[LDA] BN (space group P-6m2), neutral vacant N site (site 2 of 2), 36-atom cell, N-rich (remark: doubtful: it includes the strain energy of another functional's geometry): energy of formation = 8.72 eV
[SCAN] beta-Y2Si2O7, neutral Y interstitial, 33-atom cell, from the pure elements (remark: doubtful: it includes the strain energy of another functional's geometry): energy of formation = 4.22 eV
[r2SCAN] RuC2 (space group Pmmn), neutral vacant Ru site, 24-atom cell, Ru-rich: energy of formation = 0.40 eV
[PET-OMAD-S (machine-learned potential)] Ga4SnSe7 (space group Pc), neutral vacant Ga site (site 3 of 4), 24-atom cell, from the pure elements: energy of formation = 2.71 eV
[PBE] CoP3 (space group Im-3), neutral Co vacancy, 32-atom cell, Co-rich (remark: doubtful: it includes the strain energy of another functional's geometry): energy of formation = 4.81 eV
[PBEsol] 3R-CaSi2 (space group R-3m), neutral C in an interstitial position, under -1.2% of biaxial strain in the (0001) plane, 48-atom cell, Si-rich: energy of formation = 2.35 eV
[SevenNet-0+D3(BJ) (machine-learned potential)] AlAs, neutral As antisite on the Al site, 32-atom cell, As-rich: energy of formation = 0.76 eV
[PBEsol] BeGeAs2 (space group P3m1), neutral H interstitial, 36-atom cell, from the pure elements: energy of formation = 0.84 eV
[r2SCAN+SOC] Zn5SSe3Te (space group Imm2), neutral vacant Se site (site 2 of 3), 30-atom cell, from the pure elements (remark: doubtful: it includes the strain energy of another functional's geometry): energy of formation = 4.02 eV
[r2SCAN] In2PAs (space group P-4m2), neutral In interstitial, 32-atom cell, from the pure elements (remark: doubtful: it includes the strain energy of another functional's geometry): energy of formation = 3.05 eV
[PBEsol] AlB2-type ZrB2 (space group P6/mmm), neutral Zr vacancy, 24-atom cell, B-rich (remark: doubtful: it includes the strain energy of another functional's geometry): energy of formation = 3.12 eV
[LDA] InGaAl2N4 (space group I-4), neutral In-on-Ga antisite, 40-atom cell, from the pure elements: energy of formation = 1.31 eV
[PBEsol] Al2NP (space group R3m), neutral N vacancy, 28-atom cell, from the pure elements: energy of formation = 3.52 eV
[PBEsol] Nb2LiNaO6 (space group R3), neutral Na antisite on the Li site, 40-atom cell, from the pure elements: energy of formation = 0.37 eV
[PBE] Al2O3 (space group R-3), neutral O interstitial, 40-atom cell, O-rich (remark: doubtful: it includes the strain energy of another functional's geometry): energy of formation = 3.47 eV
[PBEsol] Al12NbTaTi2 (space group Pmmm), neutral vacant Al site (site 6 of 6), 32-atom cell, from the pure elements: energy of formation = 2.85 eV